Simulation summary

Formula & Case & Functional & Remark & Result \\
\hline
amorphous InGaZnO4 of low density (5.53 g/cm³) & O atom (bonded to 1 In, 1 Ga and 1 Zn; 3.12 Å from the defect) at interstitial H (charge -1; as a hydroxyl; nearest metals Ga at 2.4 Å, In at 2.6 Å, In at 2.7 Å, Ga at 2.7 Å and Ga at 2.9 Å) & HSE06 on r²SCAN geometries & such values missed their lab check; a learned potential made the glass; metals trap two of the electrons, and in HSE06 such forms are almost never as stable as charge +1 & ¹⁷O QCC (C_Q) -5.00 MHz \\
amorphous oxide with a metal composition of In:Ga:Zn = 1:1:2 & O atom (bonded to 2 In and 1 Zn; 2.68 Å from the defect) at interstitial H (charge +1; as a hydroxyl; nearest metals Zn at 2.2 Å, Zn at 2.5 Å, Zn at 2.5 Å, In at 2.7 Å and Zn at 3.1 Å) & r2SCAN & such values missed their lab check; a learned potential made the glass & ¹⁷O QCC (C_Q) 4.85 MHz; quadrupolar asymmetry 0.45 \\